Calculated properties

r2SCAN+rVV10 gives a surface Al atom (bonded to 3 O, and to N of the adsorbate; 0.3 Å above the adsorbate-free surface's top heavy atom) beside intact adsorbed aniline on clean α-Al2O3(0001) slab (θ = 0.73 nm⁻²) a bond length Al-O of 1.71 Å and a bond length Al-N (to the adsorbate) of 2.03 Å.
r2SCAN+rVV10 gives an Al atom (in C4H10AlO; bonded to O and C, and to O and Ir of the surface) of reacted AlMe2(OiPr) (split into C4H10AlO (on Ir and O) and CH3 (on O)) on Ir(111), with a quarter layer of O in fcc hollows (2×2) (coverage 0.98 per nm²) (remark: other products may be lower) a bond length Al-O of 1.79 Å, a bond length Al-C of 1.95 Å, a bond length Al-O (to the surface) of 1.81 Å, a bond length Al-Ir (to the surface) of 2.49 Å and a height above the adsorbate-free surface's top heavy atom of 1.0 Å.
r2SCAN+rVV10 gives an Al atom (in C3H7AlO; bonded to O, and to 3 O of the surface) of the adsorbed product of the step O-H* + O-AlMe(OiPr)* → (O)2Al(OiPr)* + CH4 (earlier: AlMe2(OiPr) monomer binds at O-H and loses Me as CH4) on amorphous SiO2 with 4.1 OH per nm² (coverage 0.69 per nm²) (remark: one small patch, and a learned potential made the glass; the surface is metastable, as it has a lower form; the product may have lower forms) a bond length Al-O of 1.71 Å, a shortest bond length Al-O (to the surface) of 1.70 Å, a longest bond length Al-O (to the surface) of 1.94 Å and a height above the adsorbate-free surface's top heavy atom of 0.2 Å.
r2SCAN+rVV10 predicts that an Al atom (in C4H10AlO; bonded to O and C, and to 2 O of the surface) of reacted AlMe2(OiPr) (split into C4H10AlO (on Mo and O) and CH3 (on Mo)) on (110) surface of molybdenum with a 2×1 superstructure of oxygen in threefold hollows at half-monolayer coverage (θ = 0.89 nm⁻²) (remark: other products may be lower) has a bond length Al-O of 1.79 Å, a bond length Al-C of 1.93 Å, a shortest bond length Al-O (to the surface) of 1.81 Å, a longest bond length Al-O (to the surface) of 1.82 Å and a height above the adsorbate-free surface's top heavy atom of 1.4 Å.